Task: estimate the transition-state theory on r2SCAN+rVV10 (no better than guessing on published processes) result for the initial uptake of MoF6 with no inhibitor on θ-TaN(0001), with a full layer of NH in the places of the next N versus amorphous Si3N4 with 4.3 NH2 and 4.3 NH per nm² (precursor at 10 Pa) (remark: this method missed its lab check on sticking probabilities; first steps on ideal surfaces, not a film's selectivity; one patch of a glass that a learned potential made; the slab has a lower form; this approach missed its lab check on selectivity; uptake on NH-covered TaN may be too high).
Answer: log10 uptake-rate selectivity of NH-covered TaN over Si3N4 at 250 °C 0.2 and log10 uptake-rate selectivity of NH-covered TaN over Si3N4 at 550 °C -1.5